DFT results

MACE-MPA-0 (machine-learned potential) predicts that Cu₂TeS in Cmc2₁ has a formation energy of -0.08 eV per atom.